DFT-r2SCAN run on orthorhombic La2AlSi (No. 26) finished: density of states within about 0.4 eV of the Fermi level = 0.832 states/eV per atom
MACE-MPA-0 (machine-learned potential) run on orthorhombic CsAcTe2 (No. 63) finished: volume = 47.0 Å³ per atom
TASK run on TiMo4S8Se2, Re_Mo (site 2 of 4) in a sheet, on 1 of 8 sublattice sites (remark: doubtful) finished: net spin moment of the cell = 0.333 μB, largest spin moment on one atom = 0.112 μB
r2SCAN+rVV10 run on monoclinic In3GaSe2S2 (No. 6), Ga_In⁰ (next to 1 In, 1 S and 2 Se), pure-element reservoirs, 32-atom supercell (remark: doubtful: it includes the strain energy of another functional's geometry) finished: defect formation energy = -0.09 eV
DFT-PBEsol run on monoclinic Sc4FeBi(001) surface (No. 15), 10.3 Å slab finished: density of states within about 0.2 eV of the Fermi level = 1.005 states/eV per atom
DFT-HSE06 run on tetragonal zircon BiVO4 (I41/amd), Sc substituting for Bi, 1 in 6 finished: computed widest gap near the Fermi level = 3.622 eV, computed gap between filled and empty levels = 3.622 eV
rVV10 run on Sn2WMo2S10 (Cm), sheet, 2 layers finished: ionization potential = 6.09 eV
DFT-PBEsol run on cubic Mg4Rh7As6 (No. 229), Va_As⁰, 34 atoms/cell finished: density of states within about 0.4 eV of the Fermi level = 0.359 states/eV per atom
DFT-r2SCAN run on TaFeGe (P63mc), Mo substituting for Ta, 1 in 12 finished: density of states within about 0.4 eV of the Fermi level = 0.466 states/eV per atom, spin polarisation near the Fermi level = -33.82 %, net spin moment of the cell = 18.61 μB, largest spin moment on one atom = 1.931 μB
DFT-PBEsol run on orthorhombic BaSr2S3 (No. 71), Lu_Sr, on 1 of 10 sublattice sites finished: substitution energy = 0.79 eV
DFT-r2SCAN run on MnRhPtAl (F-43m) (remark: doubtful: the cell is unstable against strain in DFT) finished: bulk modulus = 197 GPa
DFT-r2SCAN run on rhombohedral CaRhF6 (No. 148), La_Ca, on 1 of 4 sublattice sites finished: lattice constant a = 5.242 Å, mean distance from the doped site to its 6 nearest neighbours = 2.346 Å, change in volume per atom = 1.277 %
HSEsol run on tetragonal Rh2CuSi (No. 123), Ga_Si, on 1 of 8 sublattice sites finished: density of states within about 0.4 eV of the Fermi level = 0.301 states/eV per atom
DFT-PBEsol run on tetragonal Ag3SiTe4(100) surface (No. 121), 12.3 Å slab finished: ionization potential = 4.64 eV
rVV10 run on trigonal VPt2S6 (No. 164), Sb_V, on 1 of 4 sublattice sites finished: density of states within about 0.4 eV of the Fermi level = 0.354 states/eV per atom, spin polarisation near the Fermi level = 56.02 %, net spin moment of the cell = 2.249 μB, largest spin moment on one atom = 0.904 μB
DFT-HSE06 run on ScPtSn, (10-10)-oriented slab, thickness t ≈ 8 Å finished: work function = 4.76 eV
DFT-HSE06 run on orthorhombic Sr2AgCu3As4 (No. 21), Li_Cu (4-fold site), on 1 of 9 sublattice sites finished: substitution energy = -1.03 eV
DFT-r2SCAN run on monoclinic AgCu4Zn8 (No. 12), Au_Zn (12-fold site), on 1 of 16 sublattice sites finished: substitution energy = -0.08 eV
DFT (LDA) run on monoclinic Mg3ZnIn(001) surface (No. 12), 9.3 Å slab finished: density of states within about 0.2 eV of the Fermi level = 0.397 states/eV per atom
DFT-PBEsol run on cubic Sr2FeTaO6 (No. 225), F_O, on 1 of 24 sublattice sites (remark: not the ground state) finished: density of states within about 0.4 eV of the Fermi level = 0.194 states/eV per atom, spin polarisation near the Fermi level = -67.45 %, net spin moment of the cell = 18.98 μB, largest spin moment on one atom = 3.820 μB
WC run on Nb2W2Ge3Si5 (Pmm2), Bi substituting for Ge (site 2 of 3), 1 in 6 finished: density of states within about 0.4 eV of the Fermi level = 0.287 states/eV per atom
PET-OMAD-S+D3(BJ) (machine-learned potential) run on rhombohedral ScBiTe3 (No. 160), atomically thin sheet, layer count 1 finished: cleavage energy = 0.82 J/m²
r2SCAN+rVV10 run on Cd5HgSeTe5 (P3m1), neutral Cd vacancy (site 5 of 5), 36-atom cell (remark: doubtful: the moment doesn't fit the electron count, so bands are partly filled on this k-mesh) finished: net spin moment of the cell = 0.952 μB, largest spin moment on one atom = 0.144 μB
DFT-PBEsol run on cubic Y2CoZn (No. 225) (remark: without LO-TO splitting) finished: top optical phonon = 178 cm⁻¹